Calculated properties

Compound, Theory, Remark, Result
"CaMoO4 (101) [I41/a] covered by CaF2 (111) [Fm-3m], coincidence cell 2", r2SCAN+rVV10, -, interfacial work of separation 0.650 J m⁻²; shortest interatomic distance across the interface 2.27 Å; dipole potential step across the interface 0.459 eV
SnSe (010) [Cmcm] covered by CdSe (10-10) [P63mc], r2SCAN+rVV10, -, interfacial work of separation 0.355 J m⁻²; shortest interatomic distance across the interface 2.97 Å; dipole potential step across the interface 0.504 eV
MgTe (10-10) [P63mc] covered by MoO2 (10-1) [P21/c], r2SCAN+rVV10, this method failed a lab check: work of separation, interfacial work of separation 0.906 J m⁻²
SnO2 (101) [P42/mnm] covered by Pd5B2 (100) [C2/c], r2SCAN+rVV10, this method failed a lab check: work of separation, interfacial work of separation 3.08 J m⁻²